1. tetragonal Mn3TiN4 (I-42m, no. 121), neutral nitrogen vacancy, N-rich: r²SCAN formation energy E_f 2.19 eV
2. SrCu2ThS4 (P2/m), neutral S vacancy, S-rich: r²SCAN formation energy E_f 4.14 eV
3. orthorhombic CdBeSe2 (Pna21, no. 33), neutral cadmium vacancy, Cd-rich: r²SCAN formation energy E_f 3.79 eV
4. CuAlGe2P4 (Pc), neutral Cu vacancy, Cu-rich: r²SCAN formation energy E_f 1.63 eV